DFT results

Calculations on a (111) slab of Cs2GeBr6 (Fm-3m) (12.3 Å film) with BLYP+D3(BJ) (remark: doubtful: it includes the strain energy of another functional's geometry) yield a surface energy σ of 0.23 J/m^2.
Calculations on a (11-20) slab of Cs2KI3 (P-3m1) (7.9 Å film) with PET-OMat-S (machine-learned potential) yield a surface energy σ of 0.13 J/m^2.
With DFT (PBEsol), we obtain for the (100) surface of Zn2GaPN4 (I-4) (6.7 Å film) (remark: doubtful: the cell's symmetry or starting geometry may have kept it from a lower structure) a surface energy σ of 2.91 J/m^2.
With DFT (PBEsol), we obtain for the (001) surface of YAgS2 (P-421m) (4.1 Å film) a surface energy σ of 0.39 J/m^2.
Calculations on a (100) slab of Cu2In2Sb (C2/m) (12.8 Å film) with HSE06 hybrid DFT (remark: doubtful: it includes the strain energy of another functional's geometry) yield a surface energy σ of 0.48 J/m^2.
With r²SCAN+rVV10, we obtain for a (11-20) slab of RbKZn2P2 (P-3m1) (4.0 Å film) a surface energy σ of 0.57 J/m^2.
With vdW-DF-C09, we obtain for the (110) surface of Co4Ni (I4/m) (7.7 Å film) (remark: doubtful: it includes the strain energy of another functional's geometry) a surface energy σ of 3.67 J/m^2.
Calculations on a (110) slab of Ti2VSn (P4/mmm) (4.7 Å film) with DFT-LDA (remark: doubtful: it includes the strain energy of another functional's geometry) yield a surface energy σ of 1.78 J/m^2.
With vdW-DF-cx, we obtain for the (001) surface of scheelite-type ScVO4 (I41/a) (13.2 Å film) (remark: doubtful: it includes the strain energy of another functional's geometry) a surface energy σ of 0.79 J/m^2.
Calculations on a (0001) slab of Au2Sb (P6_3/mmc) (17.1 Å film) with TM yield a surface energy σ of 1.37 J/m^2.
With DFT (PBEsol), we obtain for a (11-20) slab of Co5Pd3 (R3m) (6.5 Å film) a surface energy σ of 2.17 J/m^2.
With DFT (PBEsol), we obtain for a (010) slab of FeIr3Zn2 (Cmmm) (19.0 Å film) a surface energy σ of 2.43 J/m^2.